r2SCAN on r2SCAN+rVV10 geometries run on free-standing rs-GaN(100) (bulk space group Fm-3m, thickness of 8 cation layers), 2×2 cell, with 3 H2O taken up on each face per 36 Å² cell (remark: not checked against measurements; it may have no barrier to the lower form; only metastable) finished: formation energy from bulk wurtzite (P63mc) and free H2O molecules at 0 K = 756.7 meV per cation
r2SCAN on r2SCAN+rVV10 geometries run on self-supporting (110) sphalerite-type ZnO film (F-43m) containing 10 cation layers, indexed on a 4.5 × 4.5 × 4.5 Å cell, 2×2 cell, with 3 H2O taken up on each face per 58 Å² cell (remark: not checked against measurements) finished: formation energy from bulk wurtzite (P63mc) and free H2O molecules at 0 K = 32.3 meV per cation, ΔE of the parent bulk phase versus wurtzite (P63mc) = 17.6 meV per cation